{"formula": "SnPd4Sb", "sg": "C2/m", "xc": "DFT (r2SCAN)", "interband ε2 (3 eV)": 11, "interband ε2 (5 eV)": 7.3}
{"formula": "Ga2Pt8Nb", "sg": "C2/m", "xc": "DFT (r2SCAN)", "interband ε2 (0.5 eV)": 85, "interband ε2 (0.75 eV)": 45, "interband ε2 (1 eV)": 36, "interband ε2 (1.25 eV)": 32, "interband ε2 (1.5 eV)": 31, "interband ε2 (2 eV)": 33}